DFT results

Task: estimate the DD-PBE0 on HSE06 geometries result for the Si_Al–Mg_Al center in α-aluminum(III) oxide (R-3c) (charge -1, spin 1/2, about C1 symmetry, nucleus: O with 1 Si at 1.73 Å and 3 Al at 1.89 to 2.09 Å, 1.73 Å from the atom with the most spin) (remark: this charge is never the stable one; the sign means little, as η is near 1).
Answer: C_Q(¹⁷O) -2.86 MHz

Task: estimate the DD-PBE0 on HSE06 geometries result for Si on Zr's site next to Si on Zr's site in monoclinic ZrO2 (P21/c) (charge +1, spin 1/2, about C1 symmetry, nucleus: O with 2 Si at 1.66 to 1.88 Å and 1 Zr at 2.37 Å, 4.26 Å from the atom with the most spin) (remark: the sign means little, as η is near 1).
Answer: C_Q(¹⁷O) -4.22 MHz

Task: estimate the DD-PBE0 on HSE06 geometries result for W on Hf's site next to interstitial O in monoclinic HfO2 (P21/c) (charge +1, spin 1/2, about C1 symmetry, nucleus: O with 3 Hf at 2.03 to 2.17 Å, 2.58 Å from the atom with the most spin) (remark: this charge is never the stable one; the sign means little, as η is near 1).
Answer: C_Q(¹⁷O) 0.90 MHz

Task: estimate the DD-PBE0 on HSE06 geometries result for the F_O–Al_Hf center in hafnium zirconate (Pc) (polar orthorhombic phase, Hf and Zr in alternate (001) planes, charge +1, spin 1/2, on the O site with 2 Hf and 1 Zr at a mean 2.11 Å, about C1 symmetry, nucleus: O with 1 Al at 1.88 Å and 2 Zr at 2.05 to 2.22 Å, 2.65 Å from the atom with the most spin) (remark: a lower, rearranged state exists; the sign means little, as η is near 1).
Answer: C_Q(¹⁷O) 2.05 MHz

Q: What does r2SCAN on HSE06 geometries give for Fe_Mg in magnesium monoxide (charge -1, spin 3/2, about D2h symmetry, nucleus: O with 5 Mg at 2.01 to 2.09 Å and 1 Fe at 2.22 Å, 2.22 Å from the atom with the most spin, mean of 2 alike)?
A: The C_Q(¹⁷O) is 0.45 MHz and the atomic spin population (Voronoi partitioning) is 0.032 electrons.

Q: What does PBEsol on HSE06 geometries give for the Va_Y–Va_O center in cubic yttrium sesquioxide (Ia-3) (charge -2, spin 1/2, on the Y site with 6 O at a mean 2.28 Å, about C1 symmetry, nucleus: O with 4 Y at 2.22 to 2.34 Å, 4.29 Å from the atom with the most spin) (remark: the sign means little, as η is near 1)?
A: The C_Q(¹⁷O) is 0.75 MHz.

Task: estimate the PBEsol on HSE06 geometries result for B on Si's site next to interstitial H in HfSiO4 (I41/amd) (charge +1, spin 1/2, about C1 symmetry, nucleus: O with 1 Si at 1.63 Å and 2 Hf at 2.09 to 2.33 Å, 2.87 Å from the atom with the most spin) (remark: the sign means little, as η is near 1).
Answer: C_Q(¹⁷O) -2.44 MHz